compound, space group, case, functional, remark, result
amorphous In-Ga-Zn oxide (In:Ga:Zn = 4:1:1), -, "In atom (bonded to 5 O; 3.24 Å from the defect) at interstitial H (charge -1; as H on metal; nearest metals Zn at 1.7 Å, In at 1.9 Å, In at 3.1 Å, Zn at 3.2 Å and In at 3.2 Å)", DFT (r2SCAN), "such values missed their lab check, which had only other elements; a learned potential made the glass; usually not the lowest form at this charge; the sign means little, as η is near 1", ¹¹⁵In NQCC (C_Q) 155 MHz; electric-field-gradient (EFG) asymmetry η 0.91
aqueous cleavage of the Si-O bond of Si(OH)2-O in the ring Si(OH)2O(SiH2O)2 (a cluster model of strained SiO2) by F⁻ with NH4⁺, -, "3 further explicit waters, etchant at 1 mol/L, its parts already together, associative path", ωB97M-V/SMD//B3LYP-D4, this method missed its lab check, Gibbs free energy of activation ΔG‡ at 25 °C for the greatest climb from the reactants or any previously reached minimum 46.6 kJ mol⁻¹; log10 of the Eyring rate constant per bond (s⁻¹) at 25 °C and 1 M preassociated etchant 4.6
aqueous-phase deprotonation [Zr(C2H5NO2)(OH)2(H2O)4]²⁺ → [Zr(C2H4NO2)(OH)2(H2O)3]⁺ + H⁺ + H2O, -, "ligand, in any protonation state: glycinate", r2SCAN-D4/SMD//B3LYP-D4 with no outer waters and a literature proton hydration energy, the same calculation in ωB97M-V/SMD missed its lab check; the method's mean absolute error on like measurements is 4.0 log units, pK_a at 25 °C 0.4
"bare Ge(100), with buckled dimers (p(2×2))", -, "Hf atom (bonded to 4 N, and to 2 Ge of the surface) of intact adsorbed Hf(NMe2)4, coverage 0.78 per nm²", PBEsol ΔSCF on r2SCAN+rVV10 geometries, "its lab check passed, but had no case like this; its calibration, in a metal, may not carry over; less sure, as electrons probably drifted into a level that the hole pulls down; less sure for a transition metal in a compound", BE(Hf 4f7/2) relative to E_vac of the surface prior to adsorption (single-line experimental calibration) 20.66 eV
outward migration of C at the FM Co(0001) surface, -, "2.1 C atoms/nm², from its most stable site 2.15 to 4.3 Å deep to that up to 2.15 Å deep", BEEF-vdW + harmonic transition-state theory on rescaled rev-vdW-DF2 geometries and vibrations, the same calculation in rev-vdW-DF2 missed its lab check; a lower route may have been missed, log10 of the rate coefficient in 1/s at 200 °C -5.7; log10 of the rate coefficient in 1/s at 300 °C -2.4; log10 of the rate coefficient in 1/s at 400 °C -0.1
"elementary step CH3CHCH2* → CH2CHCH2* + H* on the Si-precovered (15.8 per nm²) Si-terminated PtSi(011) surface, axes b < a < c", -, 1.58 nm² cell, r2SCAN+rVV10//rev-vdW-DF2, "the same calculation in rev-vdW-DF2 missed its lab check on clean surfaces' barriers; the barrier may be too high, as the path starts above the reactants' lowest state; the surface itself rearranges; the search may have missed a lower arrangement of the layer", ETS relative to the gas-phase reactant 0.09 eV
non-crystalline Ga-Zn oxide of metal composition Ga:Zn = 5:1, -, "O atom (neighbours Ga at 1.86 Å (which has 4 O), Ga at 1.89 Å (3 O), Ga at 2.15 Å (5 O); 3.18 Å from the defect) at an O vacancy holding one H (charge -1; as H on metal; the missing O was bonded to 3 Ga and 1 Zn; nearest metals Ga at 1.6 Å, Ga at 1.7 Å, Ga at 2.3 Å, Zn at 2.6 Å and Ga at 3.4 Å)", LAK on r2SCAN geometries, such values missed their lab check; a learned potential made the glass; metals trap two of the electrons, electric quadrupole coupling constant C_Q of the O-17 nucleus 3.88 MHz; electric-field-gradient (EFG) asymmetry η 0.88
Ni3Sn4, "C2/m, #12", -, TASK, not checked against measurements, areal ballistic conductance for transport normal to the (111) plane 0.568 ×10¹⁵ S/m²; orientation-averaged ballistic conductance per unit area 0.526 ×10¹⁵ S/m²